Computed values

DD-RSH-CAM run on ordered AlSb0.5As0.5 in P-4m2, F replacing Sb (FSb), an ordered alloy finished: shortest F–Al separation, defect charge +2 = 1.86 Å, distance of the F atom from the lattice site, charge +2 = 1.21 Å, shortest F–Al separation, defect charge 0 = 1.87 Å, distance of the F atom from the lattice site, charge 0 = 1.44 Å